Calculated properties

Formula	Symmetry	System	Functional	Remark	Result
Mg2Pd3Sb	P-3m1	Pd_Mg^0 center (site 1 of 3), simulation box of 36 atoms	r2SCAN	-	mean density of states in a window of roughly ±0.4 eV centred on EF 0.360 states/eV per atom
CaYAgIn	F-43m	Si_In center, 1/8 substitution	PBEsol	-	mean density of states in a window of roughly ±0.4 eV centred on EF 0.524 states/eV per atom
TiN	-	Sb_Ti center, 1/27 substitution	HSE12s	-	mean density of states in a window of roughly ±0.4 eV centred on EF 0.308 states/eV per atom
Ni6Sn7Bi	Pm	Pb_Sn center (site 5 of 7), 1/14 substitution	r²SCAN+SOC	-	mean density of states in a window of roughly ±0.4 eV centred on EF 0.429 states/eV per atom
Ca6AgGa5	Cmmm	-	HSE06	-	mean density of states in a window of roughly ±0.4 eV centred on EF 0.389 states/eV per atom
Mg4CuGa	C2/c	Mg_i^0 center, simulation box of 24 atoms	r2SCAN	-	mean density of states in a window of roughly ±0.4 eV centred on EF 0.331 states/eV per atom
In4AlAs3Sb2	R3m	Bi_Sb center (next to 4 In), 1/8 substitution	HSE06	-	mean density of states in a window of roughly ±0.4 eV centred on EF 0.034 states/eV per atom
Hf3Zn3N	Fd-3m	Zr_Hf center, 1/12 substitution	HISS	-	mean density of states in a window of roughly ±0.4 eV centred on EF 0.475 states/eV per atom
TiWCoPt	Pmmm	-	HSE12s	-	mean density of states in a window of roughly ±0.4 eV centred on EF 0.584 states/eV per atom
Sr2RhPtN	P4/mmm	C_N center, 1/6 substitution	r2SCAN	-	mean density of states in a window of roughly ±0.4 eV centred on EF 0.391 states/eV per atom
YCo2P2	P-3m1	V_P^0 center, simulation box of 30 atoms	LDA	-	mean density of states in a window of roughly ±0.4 eV centred on EF 0.736 states/eV per atom
Mo2FeB2	P4/mbm	Ga substituting for B, 1 in 12	PBEsol	-	mean density of states in a window of roughly ±0.4 eV centred on EF 0.575 states/eV per atom; spin polarization near the Fermi level -22.36 %; net magnetic moment of the simulation cell (spin only) 10.77 Bohr magnetons; maximum atom-resolved spin moment 1.716 Bohr magnetons
LaMnRhGe2	I-4m2	V_Rh^0 center, simulation box of 30 atoms	PBEsol	-	mean density of states in a window of roughly ±0.4 eV centred on EF 0.646 states/eV per atom; spin polarization near the Fermi level 3.61 %; net magnetic moment of the simulation cell (spin only) 0.472 Bohr magnetons; maximum atom-resolved spin moment 2.776 Bohr magnetons
NbO	Pm-3m	W_Nb center, doped with 16.7% tungsten	BEEF-vdW	-	mean density of states in a window of roughly ±0.4 eV centred on EF 0.502 states/eV per atom
YbAl2Si2	P-3m1	neutral H interstitial, 30-atom cell	r2SCAN	doubtful: the average over energy may be far from the value at the Fermi level itself, and can even change the other way	mean density of states in a window of roughly ±0.4 eV centred on EF 2.161 states/eV per atom
Sn2Ge3	C2/m	Sb substituting for Ge (site 2 of 3), 1 in 18	LDA	-	mean density of states in a window of roughly ±0.4 eV centred on EF 0.187 states/eV per atom